| Compound | Symmetry | Case | lab value | Method | Remark | Result |
|---|---|---|---|---|---|---|
| LiZnC12 | P6/mmm | +1.6% biaxial strain in the (11-20) plane | - | DFT-PBE | - | relative change in the (11-20) interplanar spacing -0.251 % |
| strontium niobium titanium oxide Sr2NbTiO6 | P4/mmm, tetragonal | -1.5% biaxial strain parallel to (110) | - | DFT-PBEsol | - | relative change in the (110) interplanar spacing 1.159 % |
| cadmium zinc sulfide CdZnS2 | R3m, rhombohedral | ε_[0001] = -2.4%, uniaxial | - | TPSS | - | computed direct band gap 1.596 eV |
| vacancy-ordered double perovskite cesium tin(IV) bromide | Fm-3m, cubic | - | highest zone-centre phonon = 222 cm⁻¹ (298 K, nu3 (t1u) mode) | DFT (LDA) | without LO-TO splitting | highest optical phonon frequency at Γ 214 cm⁻¹ |